First-principles data

hybrid DFT (HSE06) run on polar orthorhombic (Pca21) Hf0.5Zr0.5O2 with Mg on 3.12% of the cation sites and W on 3.12% of the cation sites, stress-free, one quasi-random Hf15Zr15MgWO64 cell (remark: not checked against measurements) finished: isotropic aggregate bulk modulus, (KV + KR)/2 = 193 GPa, modulus of rigidity (Hill average) = 107 GPa
DD-r²SCAN run on monoclinic HfO2 [P21/c], Cd on Hf's site, net spin 1 μB at charge +1 and 0 μB at charge 0 (remark: the same atoms are lower as another defect; such values missed their lab check) finished: energy released on relaxing charge state +1 from the equilibrium geometry of charge state 0 to its own = 1.10 eV, Huang–Rhys factor S for relaxation in charge state +1 from the geometry of charge state 0 = 33, 1D effective phonon energy ħΩ, charge +1, +1/0 CCD = 28 meV, energy released on relaxing charge state 0 from the equilibrium geometry of charge state +1 to its own = 1.36 eV, Huang–Rhys factor S for relaxation in charge state 0 from the geometry of charge state +1 = 38, 1D effective phonon energy ħΩ, charge 0, +1/0 CCD = 31 meV
optB88-vdW//rev-vdW-DF2 run on adlayer of iPr-amd on Ni/Si-terminated NiSi(111), 1.54 nm² cell, iPr-amd: N,N'-diisopropylacetamidinate (remark: not checked against measurements) finished: Ē_f per adsorbate (θ = 0.6 nm⁻², zero of energy: CH4(g), NH3(g), H2(g)) = 4.41 eV, Ē_f per adsorbate (θ = 1.3 nm⁻², zero of energy: CH4(g), NH3(g), H2(g)) = 4.52 eV, Ē_f per adsorbate (θ = 1.9 nm⁻², zero of energy: CH4(g), NH3(g), H2(g)) = 4.90 eV, Ē_f per adsorbate (θ = 2.6 nm⁻², zero of energy: CH4(g), NH3(g), H2(g)) = 5.57 eV
ωB97M-V//ωB97X-D3(BJ) run on gas-phase dissociation i-C3F7CN → i-C3F7 + CN, parent molecule: heptafluoroisobutyronitrile (remark: not checked against measurements) finished: bond strength (BDE, 0 K) = 4.91 eV
RPBE//r²SCAN+rVV10 run on OH-terminated SiO2(101) (α-cristobalite, single silanols, 4.9 OH nm⁻²), etch step (*CH2)(*O)2SiF + HCl(g) → (*CH2)(*O)SiClF + *OH (HCl breaking the Si-O back bond; CH2 in place of one of the site's O neighbours), computational cell spanning 1.63 nm² in the surface plane (remark: not checked against measurements) finished: adsorption energy of the pre-reaction complex (negative if exothermic) = -0.09 eV, energy of reaction (infinitely separated reactants to product) = 1.17 eV, product energy relative to the separated reactants at the best site found = 0.56 eV
ωB97M(2) with measured sublimation enthalpies run on Mo(C6H6)2(g) + 6 HCHO(g) → Mo(s) + 6 C2H2(g) + 6 CO(g) + 6 H2(g) (remark: the same calculation in ωB97M-V missed its lab check) finished: reaction enthalpy ΔH at T = 298 K = 11.58 eV
r²SCAN ΔSCF on HSE06 geometries run on amorphous In3GaZn2O8 capped with amorphous Al2O3, In atom (bonded to 5 O at 2.06 to 2.38 Å; 3.8 Å from the defect's centre; 5.0 Å into the amorphous In3GaZn2O8 from the interface) at an O vacancy with added 2 H (charge +4; 2.0 Å into the amorphous In3GaZn2O8 from the interface) in a stack (remark: atoms' shifts narrowly missed their lab check; one small model of the interface; includes a wider rearrangement of the stack; the passivant doesn't stay bonded at the defect) finished: In 3d CLS vs. the same atom with the defect absent = 1.33 eV
RPBE//rev-vdW-DF2 run on reaction CoCp(CO)2* → CoCp(CO)* + CO* on Co/Si-terminated CoSi(100) (remark: this method puts whole depositions too far uphill) finished: surface reaction energy ΔE, each adsorbate in its own cell = -1.19 eV
LAK on r²SCAN geometries run on a-InGaZnO (In:Ga:Zn = 1:1:2), O atom (bonded to 3 In and 1 Ga; 3.28 Å from the defect) at an O vacancy holding one H (charge -1; as H on metal; the missing O was bonded to 3 In and 1 Zn; nearest metals Zn at 1.9 Å, In at 2.2 Å, In at 2.6 Å, In at 3.1 Å and Zn at 3.7 Å) (remark: such values missed their lab check; a learned potential made the glass; metals trap two of the electrons, and in HSE06 such forms are almost never as stable as charge +1; includes a lasting rearrangement of the glass) finished: ¹⁷O quadrupole coupling constant (C_Q) = 1.13 MHz
optB88-vdW//rev-vdW-DF2 run on surface-bound SiCl2CH3 on silicon-terminated NbSi2(10-12) (remark: the same calculation in rev-vdW-DF2 missed its lab check) finished: E_form using CH4, SiH4, HCl and H2 gases as references = -2.37 eV
PBE0-D3(BJ)//ωB97X-D3(BJ) run on the gas-phase abstraction ZrCl4 + H → ZrCl3 + HCl (remark: the same calculation in ωB97M-V missed its lab check on transition metals' reaction enthalpies) finished: reaction enthalpy ΔHr (298 K) = 50.5 kJ/mol
DFT (r2SCAN) run on amorphous In-Ga-Zn oxide (In:Ga:Zn = 3:1:1), O atom (bonded to 3 In and 1 Ga; 3.62 Å from the defect) at an O vacancy (charge +2; the missing O was bonded to 2 In and 2 Zn; nearest metals In at 2.0 Å, Zn at 2.3 Å, Zn at 2.3 Å, In at 3.0 Å and Zn at 3.4 Å) (remark: such values missed their lab check; a learned potential made the glass; includes a lasting rearrangement of the glass) finished: ¹⁷O quadrupole coupling constant (C_Q) = -2.64 MHz, quadrupolar asymmetry parameter ηQ = 0.83
transition-state theory with Eckart tunneling on PBE0-D3(BJ)//ωB97X-D3(BJ) run on addition reaction MoO2F2 + SiH4 → Mo(SiH3O)(OH)F2 in the gas phase (remark: not checked against measurements; needs a change of spin, so may be far slower; may be far slower at low pressure; a path in another spin may be far faster) finished: log10 of the high-pressure-limit rate constant (cm³ molecule⁻¹ s⁻¹) for the singlet pathway at 100 °C = -33.9, log10 of the high-pressure-limit rate constant (cm³ molecule⁻¹ s⁻¹) for the singlet pathway at 200 °C = -29.7, log10 of the high-pressure-limit rate constant (cm³ molecule⁻¹ s⁻¹) for the singlet pathway at 300 °C = -26.8, log10 of the high-pressure-limit rate constant (cm³ molecule⁻¹ s⁻¹) for the singlet pathway at 400 °C = -24.8
r²SCAN + one-dimensional multiphonon theory with HSE06 coupling run on β-Si3N4, substitutional germanium on the nitrogen site (Ge_N), N site type: 3 × Si at mean 1.74 Å, spin polarization 1 μB at q = 0 and 0 μB at q = -1, metastable minimum used for q = 0 (remark: one charge is never the lowest (negative U); it has rearranged away from the named sites; one vibration describes it poorly; depends on where the coupling is taken; such values missed their lab check badly, and real capture can be far faster) finished: electron-capture cross section of the 0 charge state at room temperature, direct multiphonon process = 2.6e-23 cm²
rev-vdW-DF2 run on Ga_Cu in Cu(111) (site depth 2.1 Å) (remark: this method missed its lab check on pure metals) finished: energy change on replacing one copper atom with gallium drawn from gaseous GaH3 less 3/2 H2, the removed atom going to solid copper = -1.79 eV, solute segregation energy (zero at the corresponding site 4.1 Å deep, negative where this site is more stable) = 0.06 eV
r²SCAN with semicore states run on low-density amorphous structure of InGaZnO4 at 4.75 grams per cubic centimetre, O atom (bonded to 1 In and 2 Ga at 1.83 to 2.16 Å), undefected host, quenched structure no. 3 (remark: such values missed their lab check; a learned potential made the glass) finished: ¹⁷O quadrupole coupling constant (C_Q) = 5.95 MHz
r²SCAN+rVV10//rev-vdW-DF2 run on AlI3 adsorbed on Al-terminated Al3Ta(110) (remark: the same calculation in rev-vdW-DF2 missed its lab check) finished: E_ads (negative if bound) = -2.75 eV, formation energy relative to Al(s), HI(g) and H2(g) = -5.58 eV
r²SCAN+rVV10 run on (111) face of silicon with all top-layer atoms singly terminated by CH3, etch step (*Si)3Si(CH3) + HF(g) + HF(g) → (*Si)2SiF(CH3) + *SiH + HF(g) (HF breaking the Si-Si back bond, with a second HF as the proton's relay), computational cell spanning 1.15 nm² in the surface plane (remark: not checked against measurements; a better way to the gas may need less) finished: E_des of the gaseous product = 0.35 eV
DFT (r2SCAN) run on zinc blende GaP, substitutional silicon on the phosphorus site (Si_P), defect charge of -1 finished: Si displacement from the ideal lattice site = 0.00 Å
LAK on r²SCAN geometries run on a-InGaZnO (In:Ga:Zn = 2:1:1), In atom (bonded to 5 O; 2.90 Å from the defect) at interstitial H (charge -1; as H on metal; nearest metals Ga at 1.5 Å, In at 2.3 Å, In at 2.9 Å, In at 3.1 Å and In at 3.3 Å) (remark: such values missed their lab check, which had only other elements; a learned potential made the glass; usually not the lowest form at this charge; includes a lasting rearrangement of the glass) finished: indium-115 quadrupolar coupling C_Q = 215 MHz
scalar-relativistic Hartree-Fock run on isolated neutral Si–Re diatomic system, lowest-energy state found, zero impact parameter, as a function of c.m. collision energy (remark: not checked against measurements) finished: classical turning point at 1000 eV = 0.565 Å, classical turning point at 3000 eV = 0.3959 Å
B2GP-PLYP-D3(BJ)//ωB97X-D3(BJ) run on dissociative electron attachment to gas-phase TaCl3(OH) forming OH⁻ and TaCl3 (remark: not checked against measurements; a ground state's spin is unsure) finished: thermodynamic threshold (T = 0 K) = 3.18 eV
ωB97M-V//ωB97X-D3(BJ) run on gaseous SnF4(OMe2), name: (dimethyl ether)tetrafluorotin finished: Sn 5s AO contribution to the excess-electron MO (fragmented anion) = 43 %, F 2p AO contribution to the excess-electron MO (fragmented anion) = 33 %, Sn 5p AO contribution to the excess-electron MO (fragmented anion) = 18 %, fraction of the fragmented anion's excess-electron orbital lying outside the occupied free-atom shells = 4 %, RMS orbital radius r_rms of the additional electron in the fragmented negative ion = 1.8 Å
ωB97X-D3(BJ) run on gaseous TaCl2(NH2), name: amidodichlorotantalum (remark: a ground state's spin is unsure) finished: Ta–Cl distance (center to ligand) = 2.281 Å, r(Ta-N) = 1.945 Å, Cl–Ta–Cl angle = 128 °, Cl–Ta–N angle = 116 °
a collision-limit estimate on ωB97M(2)//PBE0-D3(BJ) with Lindemann falloff run on gas-phase reaction TiI4 → TiI3 + I (remark: not checked against measurements) finished: upper bound on the rate constant as log10(k/s⁻¹), 300 °C, 100 Pa N2 = -8.3
PBE0-D3(BJ)//ωB97X-D3(BJ) run on gas-phase dissociative electron attachment e⁻ + BMeI2 → BI2 + CH3⁻ (remark: not checked against measurements) finished: thermodynamic threshold (T = 0 K) = 4.35 eV
DFT (r2SCAN) run on intermetallic RhAl [Pm-3m], freestanding 0.95-nm-diameter nanowire oriented along the [100] direction, 16 atoms per unit cell, composition Al8Rh8, T = 300 K, transport along the wire axis (remark: not checked against measurements) finished: ballistic Landauer conductance at μ − EF = -0.2 eV = 8.90 G₀, ballistic Landauer conductance at μ − EF = -0.1 eV = 8.60 G₀, ballistic Landauer conductance at μ − EF = +0.1 eV = 6.31 G₀, ballistic Landauer conductance at μ − EF = +0.2 eV = 5.85 G₀
ωB97M-V//ωB97X-D3(BJ) run on gas-phase dissociative ionization e⁻ + TaCl4(OPh) → TaCl3(OPh)⁺ + Cl + 2 e⁻ (remark: not checked against measurements) finished: thermodynamic threshold (T = 0 K) = 10.31 eV
transition-state theory on ωB97M(2)//PBE0-D3(BJ) run on gas-phase reaction Ge(iPr-amd)2 + H2O → Ge(OH)(iPr-amd) + HiPr-amd, iPr-amd: N,N'-diisopropylacetamidinato (remark: not checked against measurements; the reactants first form a complex; the barrier from the reactants' complex may be much higher) finished: log10 k_eff (s⁻¹) per molecule at 100 Pa co-reactant pressure and 200 °C = 1.7, log10 k_eff (s⁻¹) per molecule at 100 Pa co-reactant pressure and 300 °C = 1.8, log10 k_eff (s⁻¹) per molecule at 100 Pa co-reactant pressure and 400 °C = 1.8
r²SCAN+rVV10//rev-vdW-DF2 run on surface-bound SiBrI3 on silicon-terminated Mo3Si(110) (remark: the same calculation in rev-vdW-DF2 missed its lab check on binding energies) finished: harmonic Gibbs free energy of adsorption at 10 Pa and 200 °C = -1.01 eV, harmonic Gibbs free energy of adsorption at 10 Pa and 300 °C = -0.73 eV, harmonic Gibbs free energy of adsorption at 10 Pa and 400 °C = -0.46 eV
transition-state theory on optB88-vdW//r²SCAN+rVV10 run on clean Ru(0001), tetrakis(tert-butoxo)hafnium adsorbed on a full inhibitor layer of acetic acid (bound by AcOH → C2H3O2* + ½ H2; 7.6 per nm²), less one molecule per cell,, cell footprint 1.57 nm² (remark: not checked against measurements; with estimated vibrations) finished: log10 of the first-order rate constant for molecular desorption in s⁻¹ at 150 °C = 10.2, log10 of the first-order rate constant for molecular desorption in s⁻¹ at 250 °C = 12.2
r²SCAN+rVV10 run on isolated TiO2(100) slab of 8 cation planes built from the α-PbO2-like Pbcn phase, indices based on a 4.5 × 5.5 × 4.9 Å unit cell, bare surfaces (remark: this method missed its lab check) finished: percent change in the distance between cation planes 1 and 2 with respect to the bulk (counting inward from each surface and averaging the two) = -1.2 %, percent change in the distance between cation planes 2 and 3 with respect to the bulk (counting inward from each surface and averaging the two) = -0.3 %, percent change in the distance between cation planes 3 and 4 with respect to the bulk (counting inward from each surface and averaging the two) = -0.1 %, percent change in the distance between cation planes 4 and 5 with respect to the bulk (counting inward from each surface and averaging the two) = 0.0 %